Calculated properties

| formula | symmetry | method | result |
|---|---|---|---|
| Mn$_4$FeCo$_{10}$Ga$_5$ | R$\bar{3}$m | r²SCAN | nearest neighbours (Mn–Co) 2.42 Å; nearest neighbours (Co–Ga) 2.44 Å; nearest neighbours (Fe–Co) 2.44 Å |
| Zr$_5$Pd$_3$ | Pmmm | r²SCAN | nearest neighbours (Zr–Pd) 2.81 Å |
| PdInSb | P42/mmc | r²SCAN | nearest neighbours (Pd–In) 2.81 Å; nearest neighbours (Pd–Sb) 2.81 Å |
| CoZr$_6$Br$_{15}$ | Im$\bar{3}$m | r2SCAN+rVV10 | nearest neighbours (Co–Zr) 2.48 Å; nearest neighbours (Zr–Br) 2.68 Å |
| PbCo(SO$_4$)$_2$ | C2/m | r2SCAN+U | nearest neighbours (S–O) 1.45 Å; nearest neighbours (Co–O) 2.05 Å; nearest neighbours (Pb–O) 2.60 Å |
| YbMg$_2$RuH$_8$ | P$\bar{3}$m1 | r²SCAN | nearest neighbours (Ru–H) 1.68 Å; nearest neighbours (Mg–H) 1.90 Å; nearest neighbours (Yb–H) 2.47 Å |
| calcium tellurite (CaTeO$_3$) | Pca2$_1$ | r2SCAN+rVV10 | nearest neighbours (Te–O) 1.86 Å; nearest neighbours (Ca–O) 2.29 Å |
| C$_{16}$H$_{17}$BrO$_4$ | P2$_1$ | r2SCAN+rVV10 | nearest neighbours (C–H) 1.08 Å; nearest neighbours (C–O) 1.21 Å; nearest neighbours (C–C) 1.36 Å; nearest neighbours (C–Br) 1.91 Å |
| TbRu2CP | Cmcm | r²SCAN | nearest neighbours (Ru–C) 1.85 Å; nearest neighbours (Ru–P) 2.42 Å; nearest neighbours (Tb–C) 2.63 Å |
| CrF$_3$·3H$_2$O | R3m | r2SCAN+U+rVV10 | nearest neighbours (O–H) 0.99 Å; nearest neighbours (H–F) 1.61 Å; nearest neighbours (Cr–F) 1.90 Å |
| Ta2W | P-3m1 | r²SCAN | nearest neighbours (Ta–W) 2.79 Å |
| La$_2$Pd$_4$InSi$_3$ | P$\bar{4}$m2 | r²SCAN | nearest neighbours (Pd–Si) 2.42 Å; nearest neighbours (Pd–In) 2.64 Å; nearest neighbours (La–Pd) 3.27 Å |
| HfCo6Ga5 | Cmmm | r²SCAN | nearest neighbours (Co–Ga) 2.47 Å; nearest neighbours (Hf–Co) 2.57 Å |
| C$_{17}$H$_{13}$NO$_2$ | P2$_1$ | r2SCAN+rVV10 | nearest neighbours (C–H) 1.08 Å; nearest neighbours (C–O) 1.23 Å; nearest neighbours (C–N) 1.29 Å; nearest neighbours (C–C) 1.38 Å |
| Ca5Au2Zn | I4/mcm | r²SCAN | nearest neighbours (Au–Au) 2.92 Å; nearest neighbours (Ca–Au) 3.07 Å; nearest neighbours (Ca–Zn) 3.35 Å |
| MgNi$_3$(P$_2$O$_7$)$_2$ | P2$_1$/c | r2SCAN+U | nearest neighbours (P–O) 1.50 Å; nearest neighbours (Ni–O) 2.01 Å; nearest neighbours (Mg–O) 2.17 Å |